{"formula": "Cu2 Sn1", "sg": "P4/nmm", "case": "germanium on the tin site (Ge_{Sn}), 1 in every 8 substituted", "xc": "HSE06 hybrid DFT", "N(E) within ~0.4 eV of EF [states/eV per atom]": 0.260}
{"formula": "B1 Co1 Ni2 (110)", "sg": "Cmcm", "case": "7.8 Å thin film", "xc": "DFT (PBEsol)", "N(E) within ~0.2 eV of EF [states/eV per atom]": 1.009, "spin polarisation in the vicinity of the Fermi level [%]": -52.13, "largest local spin magnetic moment μ_spin [μB]": 1.584}
{"formula": "TiNb2Ru6Al3", "sg": "Immm", "xc": "r2SCAN meta-GGA", "N(E) within ~0.4 eV of EF [states/eV per atom]": 0.478}
{"formula": "Sc1 Te2", "sg": "Immm", "xc": "DFT (PBEsol)", "remark": "without LO-TO splitting", "top zone-centre optical mode [cm-1]": 237}
{"formula": "ordered CdGeP0.5As1.5", "sg": "C2", "xc": "rSCAN", "volume per atom [Å^3/atom]": 25}
{"formula": "ordered Rb0.5Li0.5Br (100)", "sg": "Immm", "case": "10.7 Å thin film", "xc": "DFT (PBEsol)", "E_vac − E_VBM [eV]": 5.9}
{"formula": "Br6 Tl2 Zr1", "sg": "C2/m", "xc": "DFT-LDA", "E_f [eV/atom]": -1.4}
{"formula": "Ca1 O3", "case": "thin film exposing the (010) face, t ≈ 9 Å, outermost O atoms replaced with S", "xc": "DFT-LDA", "E_vac − E_VBM [eV]": 6.2}
{"formula": "La4 Pd1 Pt3 Si4", "sg": "C2", "xc": "r2SCAN meta-GGA", "average distance d_avg from Pd to the 3 nearest atoms [Å]": 2.484, "average distance d_avg from Pt to the 3 nearest atoms [Å]": 2.442}
{"formula": "Al3 Pt1 Y4", "sg": "Pmm2", "case": "neutral aluminum monovacancy (V_{Al}) (site 1 of 3), pure-element reservoirs, 32-atom supercell", "xc": "SevenNet-0 (machine-learned potential)", "E_form [eV]": 1.0}
{"formula": "Cs2 O7 U2", "sg": "C2/m", "case": "neutral oxygen monovacancy (V_{O}) (3-fold site), 33 atoms/cell", "xc": "DFT (PBEsol)", "largest local spin magnetic moment μ_spin [μB]": 0.287}
{"formula": "Cs2 Ni1 Rh2 S4", "case": "thin film exposing the (110) face, with a thickness of about 8 Å, orientation given in the ordered crystal's own axes", "xc": "DFT (PBEsol)", "a-axis length [Å]": 5.889, "lattice constant b [Å]": 14.81, "mean nearest-neighbor separation [Å]": 2.488, "vertical height h between the lowest and highest atoms [Å]": 6.287}
{"formula": "Cl1 O2 Sb1 Sr1", "sg": "Cmcm", "xc": "SevenNet-0+D3(BJ) (machine-learned potential)", "GH [GPa]": 28.83, "modulus of elasticity (Hill average) [GPa]": 74.40, "Poisson's ratio from the Hill-averaged bulk and shear moduli": 0.290, "longitudinal wave speed cL in a polycrystal [km s⁻¹]": 4.462, "transverse elastic wave velocity in the polycrystal [km s⁻¹]": 2.426, "elastic-constant Debye temperature TD [K]": 303.2}
{"formula": "In2GaP2Sb", "sg": "I-4m2", "xc": "r2SCAN+rVV10", "computed band-gap energy [eV]": 0.5}
{"formula": "4H-SiC", "sg": "P63mc", "case": "silver on the silicon site (Ag_{Si}) (site 1 of 2), 1 in every 16 substituted", "xc": "HSE06 hybrid DFT", "remark": "doubtful", "computed widest band gap in the vicinity of the Fermi level [eV]": 1.219, "cell spin magnetic moment [μB]": 0.500, "largest local spin magnetic moment μ_spin [μB]": 0.143, "measured": "undoped SiC (4H, P63mc): band gap 3.2 eV (298 K)"}
{"formula": "ordered Sn0.75Ge0.25Se", "sg": "P4/mmm", "xc": "HSE06 hybrid DFT", "computed band-gap energy [eV]": 0.0}
{"formula": "In1 Ir1 Y2 (110)", "sg": "P4/mmm", "case": "4.9 Å thin film", "xc": "HSE06 hybrid DFT", "N(E) within ~0.2 eV of EF [states/eV per atom]": 0.506}
{"formula": "Mo2 S3 Se3 V1", "sg": "Cm", "case": "freestanding sheet, 2-layer stack", "xc": "rev-vdW-DF2", "N(E) within ~0.2 eV of EF [states/eV per atom]": 0.479}
{"formula": "In1 Rh3", "sg": "P63/mmc", "xc": "rSCAN", "remark": "doubtful: it includes the strain energy of another functional's geometry", "E_f [eV/atom]": -0.2}
{"formula": "Ca3 Cu3 Ga6 Si1 Sn2", "sg": "C2", "xc": "r2SCAN meta-GGA", "E_f [eV/atom]": -0.4}
{"formula": "ordered Hf2In0.5Ga0.5C", "sg": "C2/m", "xc": "r2SCAN meta-GGA", "N(E) within ~0.4 eV of EF [states/eV per atom]": 0.268, "Hf2GaC–Hf2InC mixing energy (P63/mmc endmembers as reference) [meV atom⁻¹]": 12.70}
{"formula": "Co1 Hf1 Ru1 Sc1", "sg": "F-43m", "xc": "HISS+SOC", "N(E) within ~0.2 eV of EF [states/eV per atom]": 0.132}
{"formula": "Mo4 Ta4 W3", "sg": "C2/m", "case": "neutral tungsten monovacancy (V_{W}) (next to 3 Mo, 3 Ta and 2 W), 44 atoms/cell", "xc": "HSE06 hybrid DFT", "N(E) within ~0.4 eV of EF [states/eV per atom]": 0.515}
{"formula": "Ni1 O3 Si1 (001)", "sg": "C2/c", "case": "7.3 Å thin film", "xc": "PET-OMat-S (machine-learned potential)", "remark": "doubtful: the cells may differ in a second way, such as a distortion that only some of them made, so their differences needn't come from the stated change", "surface energy [J m-2]": 1.2}